{"formula": "ordered Mo0.5W0.5O3", "sg": "P3, No. 143", "case": "1 + 1 superlattice", "xc": "hybrid DFT (HSE06)", "remark": "doubtful: two programs disagree under PBEsol", "average bond length from W to its 3 closest atoms [Å]": 1.779}